* TaNi4Pd (F-43m): DFT (r2SCAN) wavelength (dip in reflectance) 490 nm, reflectance (dip in reflectance) 52 %